Computed values

hybrid DFT (HSE06) run on Zr₆GaSi [P6̄m2, no. 187] (remark: doubtful: it includes the strain energy of another functional's geometry) finished: formation energy from the elements = -0.35 eV atom⁻¹
MACE-MPA-0 (machine-learned potential) run on TaNbMo₂ [Pmmm, no. 47] finished: average volume per atom = 16.8 Å3/atom
DFT (PBEsol) run on Na₂MgBr₂Cl₂ [I4/mmm, no. 139] (remark: without LO-TO splitting) finished: highest optical phonon frequency at Γ = 337 cm^-1
PET-OMat-S (machine-learned potential) run on Nb₃W [Immm, no. 71] finished: lowest zone-center optical phonon frequency (negative if imaginary) = 132.4 cm^-1